Simulation summary

With r²SCAN, we obtain for AgCuCdSiTe4 (I-4) a Fröhlich coupling constant αh of 0.29 and an electron Fröhlich coupling constant of 0.14.

Calculations on rh-indium oxide with r²SCAN yield a Fröhlich coupling constant αh of 4.1 and an electron Fröhlich coupling constant of 0.87.

Calculations on zincblende gallium phosphide (F-43m, #216) with r²SCAN yield a Fröhlich coupling constant αh of 0.21 and an electron Fröhlich coupling constant of 0.18.

Calculations on Cu3PS4 (Pmn21) with r²SCAN yield a Fröhlich coupling constant αh of 0.24 and an electron Fröhlich coupling constant of 0.24.